According to mBJ, Y2ScInN4 in Cmmm (-3% uniaxial strain along [010], other dimensions held) has a computed smallest direct gap of 1.758 eV.

According to r2SCAN+D3(BJ), tetragonal Hg₄BeSe₅ in I4̄ (ε_biax = +2% in the (001) plane, all other strains zero) (remark: doubtful: the gap is so narrow that the bands may be crossed or inverted) has a computed smallest direct gap of 0.035 eV.